Calculated properties

In5 Ti2 in P4/mbm | DFT (r2SCAN) | Ti-3d N(EF) per eV per Ti atom 0.75 | In-5s N(EF) per eV per In atom 0.032 | In-5p N(EF) per eV per In atom 0.17
Ba3Mg4In2 in C2/m | DFT (r2SCAN) | Ba-5d N(EF) per eV per Ba atom 0.87 | In-5s N(EF) per eV per In atom 0.028 | In-5p N(EF) per eV per In atom 1.34
Ag1 Ga4 Mg3 in Immm | DFT (r2SCAN) | Ag-4d N(EF) per eV per Ag atom 0.051 | Ga-4s N(EF) per eV per Ga atom 0.081 | Ga-4p N(EF) per eV per Ga atom 0.38
Ba2 Bi1 Ga3 In4 in P-4m2 | DFT (r2SCAN) | Ba-5d N(EF) per eV per Ba atom 0.22 | In-5s N(EF) per eV per In atom 0.078 | In-5p N(EF) per eV per In atom 0.26 | Ga-4s N(EF) per eV per Ga atom 0.046 | Ga-4p N(EF) per eV per Ga atom 0.28 | Bi-6s N(EF) per eV per Bi atom 0.067
Ni7 Ti1 in P-6m2 | DFT (r2SCAN) | Ti-3d N(EF) per eV per Ti atom 0.32 | Ni-3d N(EF) per eV per Ni atom 1.55
Ni12ZnGe3 in P4/mmm | DFT (r2SCAN) | Ni-3d N(EF) per eV per Ni atom 0.69 | Zn-3d N(EF) per eV per Zn atom 0.011 | Ge-4s N(EF) per eV per Ge atom 0.024 | Ge-4p N(EF) per eV per Ge atom 0.10
Ca3 Pd1 Sn5 in P-62m | DFT (r2SCAN) | Ca-3d N(EF) per eV per Ca atom 0.22 | Pd-4d N(EF) per eV per Pd atom 0.32 | Sn-5s N(EF) per eV per Sn atom 0.096 | Sn-5p N(EF) per eV per Sn atom 0.33
As2 Bi1 La4 in Cmcm | r2SCAN+rVV10 | La-5d N(EF) per eV per La atom 0.92 | La-4f N(EF) per eV per La atom 0.074 | Bi-6s N(EF) per eV per Bi atom 0.007 | Bi-6p N(EF) per eV per Bi atom 0.066 | As-4s N(EF) per eV per As atom 0.004 | As-4p N(EF) per eV per As atom 0.062
NiCu3 in Cmmm | DFT (r2SCAN) | Ni-3d N(EF) per eV per Ni atom 0.92 | Cu-3d N(EF) per eV per Cu atom 0.096
C1 N3 Sn4 Zr8 in P-3m1 | DFT (r2SCAN) | Zr-4d N(EF) per eV per Zr atom 0.57 | Sn-5s N(EF) per eV per Sn atom 0.031 | Sn-5p N(EF) per eV per Sn atom 0.22 | C-2p N(EF) per eV per C atom 0.054 | N-2p N(EF) per eV per N atom 0.091
Al1 Ti2 V1 in Fm-3m | DFT (r2SCAN) | Ti-3d N(EF) per eV per Ti atom 0.57 | V-3d N(EF) per eV per V atom 0.65 | Al-3p N(EF) per eV per Al atom 0.082
Cu1 Pt1 Rh1 Zn1 in F-43m | DFT (r2SCAN) | Rh-4d N(EF) per eV per Rh atom 1.48 | Pt-5d N(EF) per eV per Pt atom 0.58 | Cu-3d N(EF) per eV per Cu atom 0.48 | Zn-3d N(EF) per eV per Zn atom 0.017
In1 Pd6 Y1 in P4/mmm | DFT (r2SCAN) | Y-4d N(EF) per eV per Y atom 0.42 | Pd-4d N(EF) per eV per Pd atom 0.60 | In-5s N(EF) per eV per In atom 0.23 | In-5p N(EF) per eV per In atom 0.15
Cu3 Ge4 In1 La2 in P-4m2 | DFT (r2SCAN) | La-5d N(EF) per eV per La atom 0.18 | La-4f N(EF) per eV per La atom 0.059 | Cu-3d N(EF) per eV per Cu atom 0.064 | In-5s N(EF) per eV per In atom 0.008 | In-5p N(EF) per eV per In atom 0.027 | Ge-4s N(EF) per eV per Ge atom 0.020
Au1 Hf1 Pd1 Zr1 in P4mm | DFT (r2SCAN) | Hf-5d N(EF) per eV per Hf atom 0.63 | Zr-4d N(EF) per eV per Zr atom 0.65 | Pd-4d N(EF) per eV per Pd atom 0.10 | Au-5d N(EF) per eV per Au atom 0.041
Ca6GaSn2 in P-62m | DFT (r2SCAN) | Ca-3d N(EF) per eV per Ca atom 0.18 | Ga-4s N(EF) per eV per Ga atom 0.005 | Ga-4p N(EF) per eV per Ga atom 0.41 | Sn-5s N(EF) per eV per Sn atom 0.004 | Sn-5p N(EF) per eV per Sn atom 0.52